Calculated properties

Crystal	Space group	Method	ΔEf [eV atom⁻¹]
C5H6N4O	P21	r2SCAN+rVV10	-0.07
Ag₃Br₈Os	C222	r2SCAN+rVV10	-0.30